Calculated properties

With DFT-r2SCAN, we obtain for $\mathrm{H_{i}}^{×}$ in ordered Rb$_{0.5}$K$_{1.5}$NaAs in P3m1, #156 (32-atom supercell) (remark: doubtful: the moment doesn't fit the electron count, so bands are partly filled on this k-mesh) a net magnetic moment of the simulation cell (spin only) of 0.517 μ_B and a highest spin magnetic moment among all atomic sites of 0.088 μ_B. Calculations on the (110) face of CsCl-type zirconium cobalt (thickness t = 6.7 Å) with DFT-r2SCAN (remark: not the ground state) yield a surface energy of 2.01 J m-2. With HSE12, we obtain for CaAu$_{3}$Zn$_{3}$ in P6$_{3}$/m, #176 a calculated band-gap energy of 0.00 eV. Calculations on a 2D sheet of Ag$_{2}$HfCl$_{6}$ in P-31m, #162 (number of layers: 2) with rVV10 yield a CBM depth below vacuum of 4.51 eV. Calculations on the (100) face of PdSeI$_{2}$ in P-1, #2 (thickness t = 12.3 Å) with MACE-MPA-0+D3(BJ) (machine-learned potential) yield a surface energy of 0.43 J m-2. With DFT (LDA), we obtain for $\mathrm{Zn_{Ta}}$ in ditantalum silicide (Ta$_{2}$Si) in I4/mcm, #140 (1/16 substitution) a density of states within about 0.4 eV of the Fermi energy of 0.572 states/eV per atom. With DFT-PBEsol, we obtain for $\mathrm{Rh_{W}}$ in α-tungsten trioxide in P4/ncc, #130 (1/8 substitution) (remark: doubtful: the moment doesn't fit the electron count, so bands are partly filled on this k-mesh) a calculated ε(lowest unoccupied) − ε(highest occupied) of 0.000 eV. With DFT-PBEsol, we obtain for the (010) face of ordered Hg$_{0.2}$Zn$_{0.8}$S$_{0.4}$Te$_{0.6}$ in Cm, #8 (thickness t = 6.2 Å) a surface energy of 0.31 J m-2. Calculations on $\mathrm{Po_{S}}$ in In$_{2}$S$_{2}$Se in I4$_{1}$md, #109 (1/16 substitution) with DFT-PBEsol yield an energy of substitution of 0.85 eV. Calculations on $\mathrm{Br_{Te}}$ (next to 2 Mo and 1 Re) in Mo$_{2}$VReTe$_{8}$ in Pmm2, #25 (Br doping level: 12.5%) with r2SCAN+rVV10 yield a cell parameter a of 3.488 Å, a b lattice parameter of 14.12 Å, a c lattice constant of 6.178 Å, a ⟨d⟩ from the doped site to its 3 NNs of 2.643 Å and a volume change per atom of -1.083 %. With DFT-r2SCAN, we obtain for the (110) surface of HfTiNbSn in P4mm (9.9 Å film) an average nearest-neighbor distance of 2.815 Å, a slab thickness between the outermost nuclei of 8.161 Å and a shortest interatomic distance of 2.727 Å. With PET-OMAD-S (machine-learned potential), we obtain for CaGaAl$_{2}$ in Pnma, #62 (remark: without LO-TO splitting) a highest-frequency Γ mode without LO–TO splitting of 344 cm-1. With DFT-HSE06, we obtain for tin-site rhenium in α-tin monosulfide (substitution level 1/16) (remark: doubtful) a highest spin magnetic moment among all atomic sites of 0.699 μ_B. With DFT-PBEsol, we obtain for the (11-20) face of KScSe$_{2}$ in R-3m, #166 (thickness t = 3.9 Å) a CBM depth below vacuum of 2.86 eV. With DFT-PBEsol, we obtain for Rb2TeO2F4 in I4/m an elastic stiffness c33 of 24.42 GPa, an elastic stiffness c44 of 5.96 GPa, a Voigt-Reuss-Hill Poisson ratio ν$_{VRH}$ of 0.292, a longitudinal acoustic velocity (polycrystalline average) of 2.316 km/s, a speed of sound (shear waves, polycrystal) of 1.255 km/s and an elastic-constant Debye temperature T$_{D}$ of 155.2 K. Calculations on $\mathrm{Ge_{Co}}^{×}$ in Hf$_{3}$Co$_{4}$Ge$_{2}$Si$_{2}$ in Immm, #71 (33-site supercell, all Δμ = 0 relative to the elemental phases) with r2SCAN+rVV10 yield a defect formation enthalpy ΔH$_{f}$ of 1.18 eV. Calculations on Au substituting for Pt in Pt2Ni3 in R-3m (7.14% Au) with DFT-r2SCAN yield a density of states within about 0.4 eV of the Fermi energy of 0.947 states/eV per atom, a spin polarisation of the electronic states near the Fermi level of -64.20 %, a net magnetic moment of the simulation cell (spin only) of 20.24 μ_B and a highest spin magnetic moment among all atomic sites of 0.953 μ_B. With BEEF-vdW, we obtain for $\mathrm{Sc_{As}}^{×}$ in Sc$_{2}$SnAs in R-3m, #166 (28-atom supercell) a density of states within about 0.4 eV of the Fermi energy of 0.718 states/eV per atom. Calculations on the (11-20) face of KLiPdCl$_{6}$ in P312, #149 (thickness t = 9.4 Å) with DFT-r2SCAN yield an average nearest-neighbor distance of 2.386 Å, a slab thickness between the outermost nuclei of 8.108 Å and a shortest interatomic distance of 2.268 Å. With DFT-PBEsol, we obtain for the (100) face of Be$_{4}$CdTe$_{5}$ in I-4m2, #119 (thickness t = 8.1 Å) a CBM depth below vacuum of 3.62 eV. Calculations on FeCuTi4Si4 in Cm with SG4 (remark: doubtful: it includes the strain energy of another functional's geometry) yield an excess enthalpy over a mechanical mixture of C2/m FeTi$_{2}$Si$_{2}$ and C2/m CuTi$_{2}$Si$_{2}$ of 23.36 meV/atom. With DFT-PBEsol, we obtain for Al substituting for As in ScPd5As in P4/mmm (1 in 4) an energy of substitution of -0.70 eV. With DFT-HSE06, we obtain for $\mathrm{Ge_{Si}}$ in CaMnRuSi$_{2}$ in I-4m2, #119 (1/10 substitution) a density of states within about 0.4 eV of the Fermi energy of 0.324 states/eV per atom, a spin polarisation of the electronic states near the Fermi level of -13.96 %, a net magnetic moment of the simulation cell (spin only) of 15.36 μ_B and a highest spin magnetic moment among all atomic sites of 3.745 μ_B. Calculations on a thin film exposing the (100) face of BaPd$_{2}$Sb$_{2}$ (~7 Å thick, outermost Pd replaced by Pt) with vdW-DF3-opt1 yield a vacuum work function of 3.93 eV. Calculations on the (100) surface of Nb2In5 in P4/mbm (15.0 Å film) with DFT-r2SCAN yield a surface energy of 1.39 J m-2. With DFT-PBEsol, we obtain for the (100) face of YZrBi in I4/mmm, #139 (thickness t = 4.3 Å) a density of states within about 0.2 eV of the Fermi energy of 1.650 states/eV per atom. With SG4, we obtain for Sn substituting for Bi in Sr4BiP2 in I-42d (25% Sn) a density of states within about 0.4 eV of the Fermi energy of 0.668 states/eV per atom. Calculations on Ag$_{7}$PdAl in Imm2, #44 with LAK (remark: doubtful: it includes the strain energy of another functional's geometry) yield a formation energy from the elements of 0.02 eV per atom. Calculations on Nb substituting for Zr in ZrPd6In in P4/mmm (1 in 4) with DFT-r2SCAN yield a cell parameter a of 4.000 Å, a c lattice constant of 7.974 Å, a ⟨d⟩ from the doped site to its 12 NNs of 2.779 Å and a volume change per atom of -0.693 %. With DFT-r2SCAN, we obtain for $\mathrm{V_{C}}^{×}$ (next to 3 Nb and 1 Si) in NbTi$_{2}$Si$_{2}$C$_{5}$ in P3m1, #156 (30-atom supercell) a density of states within about 0.4 eV of the Fermi energy of 0.320 states/eV per atom. With DFT (LDA), we obtain for the (10-10) face of trititanium aluminide (Ti$_{3}$Al) in P6$_{3}$/mmc, #194 (thickness t = 4.9 Å) a vacuum work function of 3.63 eV. With DFT-PBEsol, we obtain for In$_{3}$Se in R-3m, #166 a formation energy from the elements of -0.20 eV per atom.